We ran OFR2 on Heusler MnRh<sub>2</sub>Si and found that its density of states within about 0.2 eV of the Fermi level is 0.437 states/eV per atom, its mean Fermi velocity is 4.262 10⁵ m/s, its spin polarisation near the Fermi level is 24.41 % and its largest spin moment on one atom is 3.701 μB.